First-principles data

Calculations on K$_3$Ca(AsO$_4$)$_2$ [#12] with r2SCAN meta-GGA yield an enthalpy of formation of -2.0 eV atom⁻¹.

With r2SCAN meta-GGA, we obtain for Sr$_2$Zn$_2$Ga$_3$ [#12] an enthalpy of formation of -0.4 eV atom⁻¹.

Calculations on Hf2ZnIn [I4/mmm] with r2SCAN meta-GGA yield an enthalpy of formation of -0.2 eV atom⁻¹.

Calculations on samarium disilicate [#14] with r2SCAN meta-GGA yield an enthalpy of formation of -3.5 eV atom⁻¹.

With r2SCAN+rVV10, we obtain for KZnRuCl$_6$ [#149] an enthalpy of formation of -1.3 eV atom⁻¹.

Calculations on Rb$_2$Er$_2$PaTe$_6$ [#12] with r2SCAN+rVV10 yield an enthalpy of formation of -1.5 eV atom⁻¹.

With r2SCAN+rVV10, we obtain for AgP$_{10}$ [#2] an enthalpy of formation of 0.0 eV atom⁻¹.

With r2SCAN meta-GGA, we obtain for LuN [Fm-3m] an enthalpy of formation of -2.1 eV atom⁻¹. In the lab, it shows a formation enthalpy of -72.2 kcal/mol (NaCl type).

Calculations on Tb$_{16}$B$_4$Br$_{23}$ [#12] with r2SCAN+rVV10 yield an enthalpy of formation of -1.7 eV atom⁻¹.

Calculations on AgAu$_2$Zn$_4$ [#166] with r2SCAN meta-GGA yield an enthalpy of formation of -0.2 eV atom⁻¹.

With r2SCAN meta-GGA, we obtain for Sr$_3$Ni$_4$Ge$_4$ [#71] an enthalpy of formation of -0.5 eV atom⁻¹.

Calculations on LaY$_2$Pd [#123] with r2SCAN meta-GGA yield an enthalpy of formation of -0.4 eV atom⁻¹.

Calculations on ordered Cs$_{0.5}$K$_{0.5}$GaI$_4$ [#148] with r2SCAN+rVV10 yield an enthalpy of formation of -1.0 eV atom⁻¹.

Calculations on Y2PdGa6 [Fm-3m] with r2SCAN meta-GGA yield an enthalpy of formation of -0.7 eV atom⁻¹.

Calculations on KHgPuSe$_3$ [#63] with r2SCAN+rVV10 yield an enthalpy of formation of -1.3 eV atom⁻¹.

With r2SCAN meta-GGA, we obtain for MnPtAl [#194] an enthalpy of formation of -0.8 eV atom⁻¹.

With r2SCAN meta-GGA, we obtain for CsCd2F6 [P-31m] an enthalpy of formation of -2.3 eV atom⁻¹.

With r2SCAN meta-GGA, we obtain for YMgZn$_2$ [#194] an enthalpy of formation of -0.3 eV atom⁻¹.

Calculations on MnBr4 [P2/c] with r2SCAN+U+rVV10 yield an enthalpy of formation of -0.6 eV atom⁻¹.

Calculations on RbKCdBr$_4$ [#11] with r2SCAN+rVV10 yield an enthalpy of formation of -1.6 eV atom⁻¹.

With r2SCAN+rVV10, we obtain for Tl$_2$ReBr$_4$Cl$_2$ [#12] an enthalpy of formation of -0.9 eV atom⁻¹.

With r2SCAN+rVV10, we obtain for BaYSe$_2$ [#160] an enthalpy of formation of -2.1 eV atom⁻¹.

With r2SCAN meta-GGA, we obtain for VMnPd2 [P4/mmm] an enthalpy of formation of -0.4 eV atom⁻¹.

With r2SCAN meta-GGA, we obtain for CuNiSe$_3$ [#12] an enthalpy of formation of -0.2 eV atom⁻¹.